Computed values

[DFT-r2SCAN] Sr3TiGe2O9 in P-3m1: F_vib(50 K) = 63 meV/atom, F_vib(100 K) = 61 meV/atom, F_vib(200 K) = 52 meV/atom, F_vib(298 K) = 36 meV/atom, F_vib(600 K) = -52 meV/atom, F_vib(1000 K) = -225 meV/atom
[r²SCAN and r²SCAN+rVV10] 1T-HfS2: high-frequency dielectric constant = 7.51, ionic dielectric constant = 17.8, refractive index = 2.74, n_max − n_min = 0.787, reflectance in the transparent region below the gap = 0.217, optical polarizability = 11.0 Å³ per formula unit [measured: electronic permittivity = 6.2 (CdI2 type, in the basal plane, 298 K, infrared reflectance), refractive index = 2.49]